Calculated properties

W-for-Al substitution at the (211) twin boundary in θ-CuAl2, solute swapped for an Al atom 0.8 Å from the plane of the boundary, one per 0.74 nm² of boundary area by DFT-r2SCAN (remark: not checked against measurements) → E_seg vs. substitutional solute in bulk CuAl2 (E_seg < 0: segregation favored) -0.33 eV
Mn on an Al site at the Al-terminated θ-CuAl2(001)/N-terminated WC-type TaN(0001) coincidence interface, substitution at the most compressed Al site, coverage one solute per 1.08 nm², 3 and 15 surface cells matched, relative rotation 15°, TaN strained 0.1% and -3.7% by DFT-r2SCAN (remark: not checked against measurements; an idealized interface, with no sites tried inside the TaN) → E_seg vs. substitutional solute in bulk CuAl2 (E_seg < 0: segregation favored) 0.56 eV